Simulation summary

HSE gives a (10-10)-oriented rhombohedral In4ScY2La surface (R-3m) (thickness t = 7.6 Å) (remark: doubtful: it includes the strain energy of another functional's geometry) a surface energy σ of 0.97 J/m^2.